When hydrogen interstitial in low-density a-InGaZnO4 with a density of 5.53 g cm⁻³ (number of atoms: 168, sample index: 4, Fermi level: CBM, reference: ½H2) is calculated with HSE06 (relaxed in HSE06) (remark: a learned potential made the glass; not checked against measurements; includes a lasting rearrangement of the glass), the formation energy of a hydroxyl with two nearby trapped electrons at the most stable site in charge state -1 is -0.66 eV.
When Lu-doped rocksalt Al0.83Sc0.17N with 8.33% of the cation sites substituted (0 GPa, Al36Sc8Lu4N48 quasirandom supercell, single configuration) is calculated with HSE06 on r2SCAN+rVV10 geometries (remark: the same calculation in r2SCAN+rVV10 missed its lab check), the relative energy with respect to the wurtzite phase is 211.7 meV per formula unit.
When a 4-layer stack of GaSe in AbbA BccB CaaC AbbA stacking (anion positions in capital letters, lowest atomic plane first) is calculated with LDA (remark: not checked against measurements), the valence band edge referenced to the upper vacuum level is -5.367 eV and the E_CBM w.r.t. the vacuum above the top surface is -4.180 eV.
When an interstitial O2 molecule in amorphous In-Ga-Zn oxide (In:Ga:Zn = 2:1:2) (at a site beside a void where it rests at charge 0 as a triplet O2 molecule, with O bonded to no metal, and O bonded to no metal, Fermi level at the conduction band minimum, against O2 gas) is calculated with HSE06 (relaxed in HSE06) (remark: a learned potential made the glass; not checked against measurements, and a related check on crystals missed; without dispersion; one site in one model), the charged-state formation energy (q = 0) is 0.38 eV, the charged-state formation energy (q = -1) is 0.09 eV and the charged-state formation energy (q = -2) is 0.24 eV.
We ran optB88-vdW//rev-vdW-DF2 on the reaction Ru(CH2CHCHCH)(CO)3* → Ru(CO)3* + CH2CHCHCH* on Ru(0001) (remark: the same calculation in rev-vdW-DF2 missed its lab check; the barrier may be far too high, as the path may not begin at the reactant's lowest pose) and found that its reaction barrier measured from the adsorbed reactant is 0.49 eV.
We ran harmonic transition-state theory on r2SCAN+rVV10//rev-vdW-DF2 on the reaction SiIOH* → OH* + SiI* on Si-terminated tetragonal MoSi2(112) (remark: the same calculation in rev-vdW-DF2 missed its lab check on barriers; no saddle, as the path falls straight to the products; further bonds break past the saddle) and found that its log10 of the rate constant of the forward reaction in s⁻¹ at 200 °C is 10.6, its log10 of the rate constant of the forward reaction in s⁻¹ at 300 °C is 10.9 and its log10 of the rate constant of the forward reaction in s⁻¹ at 400 °C is 11.2.
We ran r²SCAN on N_O in amorphous Ga-Zn oxide (Ga:Zn = 1:1) (O site, d(Ga–O) = 1.84, 1.86 Å and d(Zn–O) = 1.94 Å in the defect-free cell) (remark: a learned potential made the glass; not checked against measurements, and a related check on crystals missed; a single hole may be bound too weakly; one site in one model) and found that its effective U parameter (correlation energy) is 0.86 eV.
When an isolated neutral F–Hf atom pair (lowest-lying state found, measured from the free-atom dissociation limit) is calculated with scalar-relativistic CCSD(T) (remark: not checked against measurements; lacks spin-orbit coupling, which matters here), the V(r = 0.8 Å) is 159.5 eV, the V(r = 0.9 Å) is 92.60 eV, the V(r = 1 Å) is 54.01 eV, the V(r = 1.1 Å) is 30.57 eV, the V(r = 1.2 Å) is 15.76 eV and the V(r = 1.3 Å) is 6.281 eV.
When the W_Si defect in 4H-silicon carbide (Si_k site, net magnetic moment 0 μB when the charge is +2 and 1 μB when it is +1) is calculated with HSE06 + one-dimensional multiphonon theory (remark: from an extrapolated curve; other routes probably dominate; such values missed their lab check badly, and real capture can be far faster), the σ_n (direct multiphonon, 300 K, q = +2) is 1.7e-24 cm², the σ_n (direct multiphonon, 150 K, q = +2) is 1.6e-24 cm², the σ_n (direct multiphonon, 450 K, q = +2) is 4.3e-24 cm², the electron trapping coefficient at 300 K via direct multiphonon emission, trap charge state +2 prior to capture is 3.3e-17 cm³/s and the E_σ for electron capture near 300 K, initial charge state q = +2 is 0.03 eV.
When an hcp Zr bicrystal boundary of symmetric tilt type, GB plane (11-21), tilt axis [1-100] is calculated with PBEsol + Landauer transport (remark: the same calculation in r2SCAN missed its lab check), the area-normalized resistance is 1.89 fΩ m², the 1 − T̄ (T̄ = mean electron transmission probability) is 49.8 % and the Landauer conductance per unit area is 0.2638 ×10¹⁵ S/m².
We ran CCSD(T)//PBE0-D3(BJ) on the gas-phase reaction WF6 + SiH4 → WHF5 + SiH3F (remark: not checked against measurements) and found that its enthalpy of reaction at 298 K is 48.0 kJ/mol.
We ran r²SCAN on an O atom (bonded to 1 Ga and 2 Zn; 3.07 Å from the defect) at an O vacancy (charge 0; the missing O was bonded to 2 Ga and 1 Zn; nearest metals Ga at 1.5 Å, Ga at 1.7 Å, Zn at 2.2 Å, Ga at 3.2 Å and Ga at 3.3 Å) in non-crystalline Ga-Zn oxide of metal composition Ga:Zn = 2:1 (remark: such values missed their lab check; a learned potential made the glass) and found that its ¹⁷O QCC (C_Q) is 5.16 MHz and its asymmetry parameter of the nuclear quadrupole interaction is 0.77.